DFT results

formula  symmetry  theory  result
W2RhC  P63/mmc  DFT (PBEsol)  ρ(300 K) 22.1 μΩ-cm
Ta4Pt  Fmmm  HISS  N(E) within ~0.2 eV of EF 0.676 states/eV per atom
Ta4Mo3  P6/mmm  r2SCAN+rVV10  volume per atom 17.3 Å³ per atom
ordered Ga0.75Al0.25P0.5As0.5  Cm  GW (G0W0 from HSE06)  computed band-gap energy 2.16 eV